Calculated properties

At the optB88-vdW//PBE0-D3(BJ) level, the gas-phase reaction cyclo[C(CHCHO)CHCHCHCH] → cyclo[C(CHCO)CHCHCHCH] + H shows a ΔH_298K of reaction of 297.2 kJ mol⁻¹.
At the r²SCAN-D4//ωB97X-D3(BJ) level, the gas-phase conversion of WBr5 to WBr4Cl via protonolysis by HCl with release of HBr (remark: the same calculation in ωB97M-V missed its lab check on transition metals' reaction enthalpies; strong spin-orbit coupling is left out) shows a 298 K reaction enthalpy of -1.4 kJ mol⁻¹.
According to CCSD(T)//ωB97X-D3(BJ), the gas-phase conversion of Al(C2H5)2Cl to Al(C2H5)Cl2 via protonolysis by HCl with release of C2H6 has a 298 K reaction enthalpy of -166.8 kJ mol⁻¹.
According to ωB97M-V//ωB97X-D3(BJ), the gas-phase oxidative addition Pt(CH3)2(cod) + N2H4 → Pt(CH3)2(NH2)2(cod) (cod: 1,5-cyclooctadiene) (remark: this method missed its lab check on transition metals' reaction enthalpies; the path may end in a higher isomer of the product) has a 298 K reaction enthalpy of 29.1 kJ mol⁻¹, a Gibbs free energy change for the reaction at 100 °C and 1 bar of 90.3 kJ mol⁻¹, a Gibbs free energy change for the reaction at 200 °C and 1 bar of 106.8 kJ mol⁻¹, a Gibbs free energy change for the reaction at 300 °C and 1 bar of 123.0 kJ mol⁻¹ and a Gibbs free energy change for the reaction at 400 °C and 1 bar of 139.0 kJ mol⁻¹.
At the PW6B95-D3(BJ)//ωB97X-D3(BJ) level, Ti(CH3CH(CH3)O)4 + SiH4 → Ti(CH3CH(CH3)O)3(SiH3) + CH3CH(CH3)OH (silylation, gas phase) (remark: not checked against measurements) shows a 298 K reaction enthalpy of 136.0 kJ mol⁻¹.
According to ωB97M-V//ωB97X-D3(BJ), the gas-phase conversion of Si(CH3)(NH2)3 to Si(NH2)4 via protonolysis by NH3 with release of CH4 has a 298 K reaction enthalpy of -72.8 kJ mol⁻¹, a Gibbs free energy change for the reaction at 100 °C and 1 bar of -61.3 kJ mol⁻¹, a Gibbs free energy change for the reaction at 200 °C and 1 bar of -58.3 kJ mol⁻¹, a Gibbs free energy change for the reaction at 300 °C and 1 bar of -55.3 kJ mol⁻¹ and a Gibbs free energy change for the reaction at 400 °C and 1 bar of -52.2 kJ mol⁻¹.
At the r²SCAN-D4//ωB97X-D3(BJ) level, the gas-phase ligand exchange PtCl2(CO)2 + In(CH3)3 → Pt(CH3)Cl(CO)2 + In(CH3)2Cl (remark: not checked against measurements) shows a 298 K reaction enthalpy of -99.2 kJ mol⁻¹.
At the PBE0-D3(BJ)//ωB97X-D3(BJ) level, the gas-phase ligand exchange Ru(acac)2(CO)2 + AlH3 → RuH(acac)(CO)2 + AlH2(acac) (acac: acetylacetonate) (remark: not checked against measurements) shows a 298 K reaction enthalpy of -205.7 kJ mol⁻¹.
At the ωB97M-V//ωB97X-D3(BJ) level, the metathesis reaction Ni(CH2CHCH2)2 + SiCl(CH3)3 → Ni(CH2CHCH2)Cl + Si(CH2CHCH2)(CH3)3 in the gas phase (remark: not checked against measurements) shows a 298 K reaction enthalpy of 83.6 kJ mol⁻¹, a Gibbs free energy change for the reaction at 100 °C and 1 bar of 66.6 kJ mol⁻¹, a Gibbs free energy change for the reaction at 200 °C and 1 bar of 63.0 kJ mol⁻¹, a Gibbs free energy change for the reaction at 300 °C and 1 bar of 59.6 kJ mol⁻¹ and a Gibbs free energy change for the reaction at 400 °C and 1 bar of 56.4 kJ mol⁻¹.
According to PW6B95-D3(BJ)//ωB97X-D3(BJ), the homogeneous gas reaction RhCl(CO)2 + SiHCl → Rh(SiHCl2)(CO)2 (bond insertion) (remark: the same calculation in ωB97M-V missed its lab check on transition metals' reaction enthalpies; an atom bridges the metal and another atom in the product) has a 298 K reaction enthalpy of -273.7 kJ mol⁻¹.
At the ωB97M-V//ωB97X-D3(BJ) level, the gas-phase reaction of Rh(CH2CHCH2)(CO)2 with SiH2Cl2 giving the oxidative-addition product Rh(CH2CHCH2)(SiH2Cl)Cl(CO)2 (remark: this method missed its lab check on transition metals' reaction enthalpies; the path may end in a higher isomer of the product) shows a 298 K reaction enthalpy of 9.7 kJ mol⁻¹, a Gibbs free energy change for the reaction at 100 °C and 1 bar of 77.1 kJ mol⁻¹, a Gibbs free energy change for the reaction at 200 °C and 1 bar of 95.7 kJ mol⁻¹, a Gibbs free energy change for the reaction at 300 °C and 1 bar of 114.2 kJ mol⁻¹ and a Gibbs free energy change for the reaction at 400 °C and 1 bar of 132.5 kJ mol⁻¹.
At the PW6B95-D3(BJ)//ωB97X-D3(BJ) level, the metathesis reaction ScH2Br + SiH4 → ScH3 + SiH3Br in the gas phase (remark: not checked against measurements) shows a 298 K reaction enthalpy of 150.6 kJ mol⁻¹.
At the ωB97M-V//ωB97X-D3(BJ) level, the gas-phase ligand exchange PtF6 + SiCl4 → PtClF5 + SiCl3F (remark: not checked against measurements; strong spin-orbit coupling is left out) shows a 298 K reaction enthalpy of -130.9 kJ mol⁻¹, a Gibbs free energy change for the reaction at 100 °C and 1 bar of -141.5 kJ mol⁻¹, a Gibbs free energy change for the reaction at 200 °C and 1 bar of -144.4 kJ mol⁻¹, a Gibbs free energy change for the reaction at 300 °C and 1 bar of -147.3 kJ mol⁻¹ and a Gibbs free energy change for the reaction at 400 °C and 1 bar of -150.2 kJ mol⁻¹.
According to r²SCAN-D4//ωB97X-D3(BJ), Sn(N(CH3)2)4 + Si2H6 → Sn(N(CH3)2)3(SiH3) + SiH3N(CH3)2 (silylation, gas phase) (remark: not checked against measurements) has a 298 K reaction enthalpy of -67.0 kJ mol⁻¹.
According to PBE0-D3(BJ)//ωB97X-D3(BJ), the metathesis reaction SiHCl3 + SiF4 → SiCl3F + SiHF3 in the gas phase (remark: not checked against measurements) has a 298 K reaction enthalpy of 5.7 kJ mol⁻¹.
At the ωB97M-V//ωB97X-D3(BJ) level, the gas-phase reaction of Ru(CH2CHCHCH2)(CO)2 with CH3OH giving the oxidative-addition product RuH(CH2CHCHCH2)(CH3O)(CO)2 (remark: this method missed its lab check on transition metals' reaction enthalpies; a species has a lower, rearranged form) shows a 298 K reaction enthalpy of -0.9 kJ mol⁻¹, a Gibbs free energy change for the reaction at 100 °C and 1 bar of 62.5 kJ mol⁻¹, a Gibbs free energy change for the reaction at 200 °C and 1 bar of 79.5 kJ mol⁻¹, a Gibbs free energy change for the reaction at 300 °C and 1 bar of 96.4 kJ mol⁻¹ and a Gibbs free energy change for the reaction at 400 °C and 1 bar of 113.1 kJ mol⁻¹.
According to r²SCAN-D4//ωB97X-D3(BJ), the gas-phase protolysis Co(Me-amd)2 + N2H4 → Co(Me-amd)(NH2NH) + HMe-amd (HMe-amd: N,N'-dimethylacetamidine, Me-amd: N,N'-dimethylacetamidinate) (remark: the same calculation in ωB97M-V missed its lab check on transition metals' reaction enthalpies; a ground state's spin is unsure) has a 298 K reaction enthalpy of 66.3 kJ mol⁻¹.
According to r²SCAN-D4//ωB97X-D3(BJ), the homogeneous gas reaction W(CH3)6 + SiF2 → W(SiF2CH3)(CH3)5 (bond insertion) (remark: the same calculation in ωB97M-V missed its lab check on transition metals' reaction enthalpies) has a 298 K reaction enthalpy of -225.5 kJ mol⁻¹.
According to PW6B95-D3(BJ)//ωB97X-D3(BJ), the gas-phase protolysis Ti(N(CH3)2)3Cp + HCOOH → Ti(N(CH3)2)2(HCOO)Cp + HN(CH3)2 (remark: the same calculation in ωB97M-V missed its lab check on transition metals' reaction enthalpies) has a 298 K reaction enthalpy of -78.8 kJ mol⁻¹.
According to r²SCAN-D4//ωB97X-D3(BJ), the gas-phase silylation reaction SiF4 + Si2Cl6 → SiCl3SiF3 + SiCl3F (remark: not checked against measurements) has a 298 K reaction enthalpy of 22.0 kJ mol⁻¹.
At the PW6B95-D3(BJ)//ωB97X-D3(BJ) level, the metathesis reaction SiF4 + AlI3 → SiF3I + AlFI2 in the gas phase (remark: not checked against measurements) shows a 298 K reaction enthalpy of 49.0 kJ mol⁻¹.
According to r²SCAN-D4//ωB97X-D3(BJ), the gas-phase ligand exchange RuCl4 + AlI3 → RuCl3I + AlClI2 (remark: not checked against measurements; a ground state's spin is unsure) has a 298 K reaction enthalpy of -49.6 kJ mol⁻¹.
According to ωB97M-V//ωB97X-D3(BJ), the protolytic cleavage of a ligand from YCl3 by (CH3)3CNH2 yielding Y((CH3)3CNH)Cl2 and HCl in the gas phase (remark: this method missed its lab check on transition metals' reaction enthalpies) has a 298 K reaction enthalpy of 109.3 kJ mol⁻¹, a Gibbs free energy change for the reaction at 100 °C and 1 bar of 114.7 kJ mol⁻¹, a Gibbs free energy change for the reaction at 200 °C and 1 bar of 116.4 kJ mol⁻¹, a Gibbs free energy change for the reaction at 300 °C and 1 bar of 118.1 kJ mol⁻¹ and a Gibbs free energy change for the reaction at 400 °C and 1 bar of 119.7 kJ mol⁻¹.
According to r²SCAN-D4//ωB97X-D3(BJ), the metathesis reaction NbHCl4 + BH3 → NbH2Cl3 + BH2Cl in the gas phase (remark: not checked against measurements) has a 298 K reaction enthalpy of 40.9 kJ mol⁻¹.